[GGA-PBEsol] rubidium hexafluoroantimonate (RbSbF6) (R-3, no. 148), (11-20) surface plane, 15.5 Å slab: surface formation energy = 0.08 J/m²
[PET-OMAD-S (machine-learned potential)] rock-salt cesium iodide(1 1 0) surface, 8.1 Å slab: surface formation energy = 0.13 J/m²
[GGA-PBE] InTaS2(11-20) surface (P-6m2, no. 187), 9.8 Å slab (remark: doubtful: it includes the strain energy of another functional's geometry): surface formation energy = 1.08 J/m²
[revPBE] Al2YGe2(11-20) surface (P-3m1, no. 164), 8.5 Å slab (remark: doubtful: it includes the strain energy of another functional's geometry): surface formation energy = 0.84 J/m²
[MACE-MPA-0 (machine-learned potential)] ordered In0.5Ga0.5N(11-20) surface (P3m1, no. 156), 6.7 Å slab: surface formation energy = 1.19 J/m²
[rigid-ion Morse (force field)] Ruddlesden-Popper ZrBa2O4(0 0 1) surface, 6.7 Å slab: surface formation energy = 0.62 J/m²
[GGA-PBE] CuSrO2(0 0 1) surface (Cmcm, no. 63), 8.0 Å slab: surface formation energy = 0.68 J/m²
[EAM (force field)] Ag5Mg2(0 0 1) surface (C2/m, no. 12), 6.6 Å slab: surface formation energy = 0.91 J/m²
[PET-OMat-S (machine-learned potential)] ordered AlAs0.5Sb0.5(0 1 0) surface (Cm, no. 8), 5.3 Å slab: surface formation energy = 0.19 J/m²
[GGA-PBE] ZnMg2O3(0 0 1) surface (I4/mmm, no. 139), 19.0 Å slab (remark: doubtful: it includes the strain energy of another functional's geometry): surface formation energy = 0.80 J/m²
[revPBE] Zn4S3Se (P3m1), (11-20) surface, 3.8 Å film (remark: doubtful: it includes the strain energy of another functional's geometry): surface formation energy = 0.27 J/m²
[SevenNet-0 (machine-learned potential)] Nb3N5(0 0 1) surface (Cmcm, no. 63), 5.2 Å slab: surface formation energy = 1.20 J/m²
[SevenNet-l3i5 (machine-learned potential)] orthorhombic strontium stannate(0 0 1) surface (Pnma, no. 62), 11.6 Å slab: surface formation energy = 1.10 J/m²
[r²SCAN] In2ScYN4(0 1 0) surface (Cm, no. 8), 6.6 Å slab (remark: doubtful: it includes the strain energy of another functional's geometry): surface formation energy = 2.08 J/m²
[LAK] galena (lead sulfide), (0 0 1) surface plane, 14.7 Å slab (remark: doubtful: it includes the strain energy of another functional's geometry): surface formation energy = 0.23 J/m²
[DFT-LDA] SrCu4As2 (R-3m), (10-10) surface, 3.6 Å film (remark: doubtful: it includes the strain energy of another functional's geometry): surface formation energy = 1.42 J/m²
[r²SCAN] InAlN2 (R3m), (11-20) surface, 5.0 Å film: surface formation energy = 1.76 J/m²
[PBE+D3(BJ)+U] chalcopyrite copper indium diselenide(1 1 0) surface (I-42d, no. 122), 4.2 Å slab (remark: doubtful: it includes the strain energy of another functional's geometry): surface formation energy = 0.49 J/m²
[rSCAN] wurtzite GaP (P63mc), (10-10) surface, 13.3 Å film: surface formation energy = 0.78 J/m² [measured: GaP (zinc-blende, F-43m): surface energy 1.9 J/m² ((110) face)]
[DFT-LDA] Cd2MgSeTe2(11-20) surface (P3m1, no. 156), 4.5 Å slab (remark: doubtful: it includes the strain energy of another functional's geometry): surface formation energy = 0.34 J/m²
[PET-MAD-S 1.6 (machine-learned potential)] HfPdSi (Pnma), (001) surface, 3.8 Å film: surface formation energy = 2.32 J/m²
[EAM (force field)] L12 NiAu3(1 1 1) surface, 6.9 Å slab: surface formation energy = 1.04 J/m²
[GGA-PBEsol] body-centered cubic molybdenum(1 1 1) surface, 6.3 Å slab: surface formation energy = 3.50 J/m² [measured: Mo (bcc, Im-3m): mean surface energy 2.2 J/m²]
[r²SCAN+rVV10] LiRh2As (Fm-3m), (110) surface, 8.3 Å film (remark: doubtful: it includes the strain energy of another functional's geometry): surface formation energy = 1.36 J/m²